* N-for-O substitution in amorphous Ga-Zn oxide with 5 Ga to every 1 Zn, O site originally coordinated by three Ga atoms at 1.83, 1.86 and 1.93 Å: HSE06 (relaxed in HSE06) (remark: a learned potential made the glass; not checked against measurements, and a related check on crystals missed; one site in one model; includes a lasting rearrangement of the glass) (0/-) level's depth below the conduction band minimum 1.39 eV, (+/-) level relative to the valence band maximum 1.92 eV, (0/-) level relative to the valence band maximum 2.04 eV
* N on O's site in amorphous InGaZnO4 (cooled at 270 K/ps), at an O site originally bonded to Ga at 1.90 Å, Zn at 1.98 Å, Zn at 2.05 Å, In at 2.19 Å: HSE06 hybrid DFT (remark: a learned potential made the glass; not checked against measurements, and a related check on crystals missed; a single hole may be bound too weakly; one site in one model) (+/0) level's depth below the conduction band minimum 0.80 eV, (0/-) level's depth below the conduction band minimum 0.84 eV, (+/0) level relative to the valence band maximum 1.82 eV, (0/-) level relative to the valence band maximum 1.79 eV
* interstitial hydrogen in amorphous indium gallium zinc oxide (In:Ga:Zn = 2:1:2), model 7 (161 atoms/cell): DD-PBE0 (remark: a learned potential made the glass; not checked against measurements) charge transition level ε(+1/-1) below the CBM using the lowest-energy site of each charge state (-1 state restricted to the hydride) -0.73 eV, energy separation E_C − E_T for the +1/-1 transition between the lowest-energy sites of the two charge states -0.23 eV
* an O vacancy holding one H in amorphous In-Zn oxide (In:Zn = 2:1), mean over 6 sites with 3 In around the site: HSE06 hybrid DFT (remark: a learned potential made the glass; not checked against measurements; the RPA puts such levels lower in energy; leaves out sites that trap nothing; some of its traps are shallow in r2SCAN, and may ionise in a larger cell) (+/-) level's depth below the conduction band minimum -0.95 eV, energy separation E_C − E_T for the +1/-1 transition, each charge state having made any downhill hop -1.19 eV
* F_O in amorphous In-Ga-Zn-O (In:Ga:Zn = 3:1:2), mean across sites: DD-PBE0 (remark: a learned potential made the glass; not checked against measurements; some sites trap no further electrons; some of its traps are shallow in r2SCAN, and may ionise in a larger cell) (+/-) level's depth below the conduction band minimum -0.51 eV
* N_O in amorphous In-Ga-Zn-O (In:Ga:Zn = 2:1:1), O site, d(Ga–O) = 1.83, 1.88 Å and d(In–O) = 2.12 Å in the defect-free cell: HSE06 hybrid DFT (remark: a learned potential made the glass; not checked against measurements, and a related check on crystals missed; the RPA puts such levels lower in energy; one site in one model) (+/-) level's depth below the conduction band minimum 0.65 eV
* N-for-O substitution in amorphous In-Zn oxide with 1 In to every 3 Zn, at an O site with original Zn–O bond lengths of 1.92, 1.96, 1.99 and 2.02 Å: DD-PBE0 (remark: a learned potential made the glass; not checked against measurements, and a related check on crystals missed; a single hole may be bound too weakly; one site in one model) (+/0) level's depth below the conduction band minimum 0.40 eV, (0/-) level's depth below the conduction band minimum 0.60 eV, (+/0) level relative to the valence band maximum 2.38 eV, (0/-) level relative to the valence band maximum 2.18 eV
* interstitial H in amorphous In-Ga-O with an In/Ga atomic ratio of 1/2, model 8 (180 atoms/cell): HSE06 hybrid DFT (remark: a learned potential made the glass; not checked against measurements; the RPA puts such levels lower in energy) charge transition level ε(+1/-1) below the CBM using the lowest-energy site of each charge state (-1 state restricted to the hydride) -0.89 eV, energy separation E_C − E_T for the +1/-1 transition between the lowest-energy sites of the two charge states -0.47 eV
* N-for-O substitution in amorphous In-Zn oxide with 1 In to every 5 Zn, O site originally coordinated by three Zn at 1.90, 1.91 and 1.92 Å and one In at 2.30 Å: r2SCAN meta-GGA (remark: a learned potential made the glass; not checked against measurements, and a related check on crystals missed; a single hole may be bound too weakly; one site in one model; may include the glass's own relaxation) (0/-) level's depth below the conduction band minimum 0.38 eV, (0/-) level relative to the valence band maximum 0.54 eV
* interstitial O in amorphous In-Ga-O with an In/Ga atomic ratio of 1/5, where, in charge state 0, a peroxide bond joins an O lying 2.00 and 2.02 Å from two Ga atoms to an O lying 1.86 Å from Ga and 2.52 Å from In: r2SCAN meta-GGA (remark: a learned potential made the glass; not checked against measurements, and a related check on crystals missed; a single hole may be bound too weakly; one site in one model) (0/-) level's depth below the conduction band minimum 0.83 eV, (-/2-) level's depth below the conduction band minimum 1.33 eV, (0/-) level relative to the valence band maximum 1.24 eV, (-/2-) level relative to the valence band maximum 0.74 eV
* N_O in amorphous In-Ga-Zn-O (In:Ga:Zn = 1:2:1), O site originally coordinated by three Ga atoms at 1.82, 1.85 and 2.09 Å: HSE06 hybrid DFT (remark: a learned potential made the glass; not checked against measurements, and a related check on crystals missed; a single hole may be bound too weakly; one site in one model; includes a lasting rearrangement of the glass) (+/0) level's depth below the conduction band minimum 0.19 eV, (0/-) level's depth below the conduction band minimum 0.91 eV, (+/0) level relative to the valence band maximum 2.37 eV, (0/-) level relative to the valence band maximum 1.65 eV
* N_O in amorphous In-Ga-Zn-O (In:Ga:Zn = 2:3:1), O site originally coordinated by two Ga at 1.86 and 2.06 Å and two In at 2.20 and 2.23 Å: HSE06 hybrid DFT (remark: a learned potential made the glass; not checked against measurements, and a related check on crystals missed; the RPA puts such levels lower in energy; one site in one model) (+/-) level's depth below the conduction band minimum 1.20 eV
* H_O (one H on an O site) in amorphous In-Ga-Zn oxide with In:Ga:Zn = 2:1:3, mean across sites: DD-PBE0 (remark: a learned potential made the glass; not checked against measurements; leaves out sites that trap nothing, so probably too deep for the whole film; some of its traps are shallow in r2SCAN, and may ionise in a larger cell) (+/-) level's depth below the conduction band minimum -0.48 eV, energy separation E_C − E_T for the +1/-1 transition, each charge state having made any downhill hop -0.53 eV
* interstitial O in amorphous In-Zn-O with an In/Zn atomic ratio of 1/1, at a site where it rests at charge 0 as a peroxide ion, with O bonded to Zn at 1.94 Å, In at 2.22 Å, Zn at 2.38 Å, and O bonded to Zn at 1.95 Å, In at 2.28 Å, Zn at 2.47 Å: DD-PBE0 (remark: a learned potential made the glass; not checked against measurements, and a related check on crystals missed; a single hole may be bound too weakly; one site in one model) (0/-) level's depth below the conduction band minimum 0.29 eV, (-/2-) level's depth below the conduction band minimum 1.31 eV, (0/-) level relative to the valence band maximum 2.37 eV, (-/2-) level relative to the valence band maximum 1.35 eV
* interstitial oxygen in amorphous indium gallium zinc oxide (In:Ga:Zn = 4:1:1), at a site where it rests at charge 0 as a peroxide ion, with O bonded to Ga at 1.89 Å, In at 2.26 Å, and O bonded to Zn at 1.98 Å, In at 2.21 Å, Ga at 2.21 Å: DD-PBE0 (remark: a learned potential made the glass; not checked against measurements, and a related check on crystals missed; one site in one model; includes a lasting rearrangement of the glass) (0/2-) level's depth below the conduction band minimum 1.39 eV, (0/2-) level relative to the valence band maximum 1.73 eV
* oxygen vacancy in amorphous In–Ga–Zn–O (In:Ga:Zn = 3:1:1), model 5 (168 atoms/cell): r2SCAN meta-GGA (remark: a learned potential made the glass; not checked against measurements; the RPA puts such levels lower in energy) energy separation E_C − E_T for the +2/0 transition between the lowest-energy sites of the two charge states -0.35 eV
* interstitial O in amorphous In-Ga oxide (In:Ga = 3:1), at a site where it rests at charge 0 as a peroxide ion, with O bonded to In at 2.11 Å, In at 2.13 Å, and O bonded to In at 2.12 Å, Ga at 2.14 Å: HSE06 (relaxed in HSE06) (remark: a learned potential made the glass; not checked against measurements, and a related check on crystals missed; the RPA puts such levels lower in energy; one site in one model; includes a lasting rearrangement of the glass) (0/2-) level's depth below the conduction band minimum 0.66 eV
* interstitial O in amorphous In-Ga-Zn oxide (In:Ga:Zn = 5:1:3), at a site where it rests at charge 0 as a peroxide ion, with O bonded to Zn at 1.97 Å, In at 2.35 Å, and O bonded to In at 2.11 Å, In at 2.16 Å: DD-PBE0 (remark: a learned potential made the glass; not checked against measurements, and a related check on crystals missed; a single hole may be bound too weakly; one site in one model) (0/-) level's depth below the conduction band minimum 0.71 eV, (-/2-) level's depth below the conduction band minimum 1.05 eV, (0/-) level relative to the valence band maximum 2.07 eV, (-/2-) level relative to the valence band maximum 1.73 eV
* N_O in amorphous In-Ga-Zn-O (In:Ga:Zn = 4:2:3), first shell of the O site before the defect is introduced: Ga at 1.85 Å, Zn at 1.87 Å, In at 2.14 Å: HSE06 hybrid DFT (remark: a learned potential made the glass; not checked against measurements, and a related check on crystals missed; a single hole may be bound too weakly; one site in one model) (+/0) level's depth below the conduction band minimum 0.79 eV, (0/-) level's depth below the conduction band minimum 0.63 eV, (+/0) level relative to the valence band maximum 1.32 eV, (0/-) level relative to the valence band maximum 1.48 eV
* F on O's site in amorphous In-Ga-Zn oxide (In:Ga:Zn = 10:1:1), at an O site originally bonded to Ga at 1.86 Å, In at 2.18 Å, In at 2.24 Å, In at 2.28 Å: r2SCAN meta-GGA (remark: a learned potential made the glass; not checked against measurements; one site in one model; includes a lasting rearrangement of the glass; in a larger cell the conduction band may take its electrons) (+/-) level's depth below the conduction band minimum -1.04 eV
* interstitial oxygen in amorphous indium gallium zinc oxide (In:Ga:Zn = 3:2:1), at a site where it rests at charge 0 as a peroxide ion, with O bonded to In at 2.35 Å, In at 2.38 Å, In at 2.44 Å, and O bonded to In at 2.13 Å, In at 2.17 Å, In at 2.43 Å: HISS (remark: a learned potential made the glass; not checked against measurements, and a related check on crystals missed; a single hole may be bound too weakly; one site in one model) (0/-) level's depth below the conduction band minimum 1.66 eV, (-/2-) level's depth below the conduction band minimum 1.45 eV, (0/-) level relative to the valence band maximum 1.70 eV, (-/2-) level relative to the valence band maximum 1.91 eV
* interstitial O in amorphous In2O3, at a site where it rests at charge 0 as a peroxide ion, with O bonded to In at 2.16 Å, In at 2.22 Å, and O bonded to In at 2.11 Å, In at 2.33 Å, In at 2.53 Å: HSE06 hybrid DFT (remark: a learned potential made the glass; not checked against measurements, and a related check on crystals missed; the RPA puts such levels lower in energy; one site in one model) (0/2-) level's depth below the conduction band minimum 0.29 eV
* interstitial O in amorphous In-Zn-O with an In/Zn atomic ratio of 1/2, at a site where it rests at charge 0 as a peroxide ion, with O bonded to Zn at 1.97 Å, Zn at 2.08 Å, and O bonded to In at 2.13 Å, In at 2.23 Å, Zn at 2.42 Å: HSE06 (relaxed in HSE06) (remark: a learned potential made the glass; not checked against measurements, and a related check on crystals missed; one site in one model) (0/-) level's depth below the conduction band minimum 0.23 eV, (-/2-) level's depth below the conduction band minimum 0.62 eV, (0/2-) level relative to the valence band maximum 1.70 eV, (0/-) level relative to the valence band maximum 1.90 eV, (-/2-) level relative to the valence band maximum 1.51 eV
* interstitial hydrogen in amorphous indium gallium zinc oxide (In:Ga:Zn = 5:1:6), model 1 (162 atoms/cell): HISS (remark: a learned potential made the glass; not checked against measurements; the trap may ionise in a larger cell) energy separation E_C − E_T for the +1/-1 transition between the lowest-energy sites of the two charge states -0.67 eV
* interstitial O in amorphous Ga-Zn-O with an Ga/Zn atomic ratio of 1/5, at a site where it rests at charge 0 as a peroxide ion, with O bonded to Zn at 1.97 Å, Zn at 2.26 Å, Zn at 2.31 Å, Zn at 2.35 Å, and O bonded to Zn at 2.01 Å, Zn at 2.16 Å: DD-PBE0 (remark: a learned potential made the glass; not checked against measurements, and a related check on crystals missed; one site in one model) (0/2-) level's depth below the conduction band minimum 1.46 eV, (0/2-) level relative to the valence band maximum 2.14 eV
* interstitial H in amorphous Ga-Zn-O with an Ga/Zn atomic ratio of 2/1, model 5 (168 atoms/cell): DD-PBE0 (remark: a learned potential made the glass; not checked against measurements) charge transition level ε(+1/-1) below the CBM using the lowest-energy site of each charge state (-1 state restricted to the hydride) 0.82 eV, energy separation E_C − E_T for the +1/-1 transition between the lowest-energy sites of the two charge states 0.82 eV
* interstitial O in amorphous In-Ga-Zn oxide (In:Ga:Zn = 1:1:2), at a site where it rests at charge 0 as a peroxide ion, with O bonded to Zn at 1.98 Å, In at 2.30 Å, In at 2.33 Å, and O bonded to Zn at 2.05 Å, Zn at 2.30 Å: r2SCAN meta-GGA (remark: a learned potential made the glass; not checked against measurements, and a related check on crystals missed; a single hole may be bound too weakly; one site in one model) (-/2-) level's depth below the conduction band minimum 0.84 eV, (-/2-) level relative to the valence band maximum 0.48 eV
* Si on B's site beside a vacancy of N in free-standing monolayer h-BN: dielectric-dependent range-separated hybrid r²SCAN (remark: the conduction band edge is a weakly bound state; such values missed their lab check) (+/0) level's depth below the conduction band minimum 5.38 eV, (0/-) level's depth below the conduction band minimum 1.68 eV
* N_O in amorphous In-Ga-Zn-O (In:Ga:Zn = 1:3:2), oxygen position formerly bound to one gallium (1.89 Å) and three zinc atoms (1.99, 1.99, 2.00 Å): r2SCAN meta-GGA (remark: a learned potential made the glass; not checked against measurements, and a related check on crystals missed; the RPA puts such levels lower in energy; one site in one model) (+/-) level's depth below the conduction band minimum 0.73 eV
* N-for-O substitution in amorphous In-Zn oxide with 5 In to every 1 Zn, O site with d(O–Zn) = 1.93 Å and d(O–In) = 2.10, 2.14 Å in the defect-free cell: HSE06 (relaxed in HSE06) (remark: a learned potential made the glass; not checked against measurements, and a related check on crystals missed; one site in one model) (+/0) level's depth below the conduction band minimum -0.26 eV, (0/-) level's depth below the conduction band minimum 0.00 eV, (+/-) level relative to the valence band maximum 2.13 eV, (+/0) level relative to the valence band maximum 2.25 eV, (0/-) level relative to the valence band maximum 2.00 eV
* N-for-O substitution in amorphous In-Ga oxide with 1 In to every 1 Ga, O site originally coordinated by two Ga at 1.98 and 2.04 Å and two In at 2.16 and 2.54 Å: HISS (remark: a learned potential made the glass; not checked against measurements, and a related check on crystals missed; a single hole may be bound too weakly; one site in one model) (+/0) level's depth below the conduction band minimum 1.14 eV, (0/-) level's depth below the conduction band minimum 1.43 eV, (+/0) level relative to the valence band maximum 2.37 eV, (0/-) level relative to the valence band maximum 2.08 eV